First-principles data

At the PET-OMat-S+D3(BJ) (machine-learned potential) level, WSeTe (P63mc) shows a volume of 22.1 Å³ per atom.
According to DFT-PBE, Ag2Cu2Cl3Br (Pmm2) has a formation energy of -0.32 eV per atom.
At the DFT-PBEsol level, alpha-beryllium monoxide (ε_[0001] = +3%, uniaxial) shows a lattice constant a of 2.685 Å, a lattice constant c of 4.509 Å, a density of 2.951 g/cm³, a mean distance to the nearest neighbour of 1.649 Å, a shortest distance from Be to its first shell of neighbours of 1.649 Å and a longest distance from Be to its first shell of neighbours of 1.692 Å. When unstrained BeO (alpha, P63mc) is measured, a = 2.698, c = 4.377 Å (298 K). When unstrained BeO (wurtzite, P63mc) is measured, the density is 3.03 g/cm³.
According to DFT (LDA), Mg2ZnO3 (P-3m1) (biaxial ε∥ = +2.4%, (0001) plane) has an energy relative to the unstrained cell of 12.05 meV/atom and a mean in-plane stress, positive in tension of 8.761 GPa.
According to WC, a freestanding sheet of germanium(II) sulfide (GeS) (cell parameters taken from GeSe) has an electron affinity of 3.64 eV.
At the DFT-PBEsol level, a sheet of HfTiS2Se2 (+1.5% uniaxial strain along a shortest lattice vector) shows an energy relative to the unstrained cell of 1.542 meV/atom and a uniaxial stress, positive in tension of 1.025 N/m.
At the MACE-MPA-0+D3(BJ) (machine-learned potential) level, a freestanding sheet of ordered In0.5Ga0.5S (remark: without LO-TO splitting) shows a highest zone-center phonon of 310 cm⁻¹.
According to hybrid DFT (HSE06), a freestanding sheet of InB2N3 (uniaxial strain of +3% in the sheet plane, transverse to the shortest primitive vector) has an ionization energy of 5.91 eV.
According to PET-OMAD-S (machine-learned potential), ordered Hf0.5Ti0.5O2 (I-4m2) (ε_[001] = -1%, uniaxial) has a lowest optical phonon at the zone centre (negative if imaginary) of -103.0 cm⁻¹.
At the PET-OMat-S (machine-learned potential) level, CuPt-ordered Ga2PAs (R3m) shows a shear modulus (Hill average) of 42.74 GPa, a Young's modulus (Hill average) of 105.4 GPa, an elastic constant C11 of 128.9 GPa, an elastic constant C12 of 37.86 GPa, an elastic constant C13 of 29.37 GPa and an elastic constant C33 of 140.9 GPa.
At the DFT-PBEsol level, Ti3Nb3C4 (P-3m1) (at 5 gigapascals) shows a volume of 12.2 Å³ per atom.
At the DFT-PBEsol level, ordered GaP0.75As0.25 (R3m) shows a computed band gap of 1.21 eV. In the lab, GaP0.75As0.25 (alloy, F-43m) shows a band gap of 2.12 eV (300 K, indirect, single-crystal epitaxial film, optical measurement).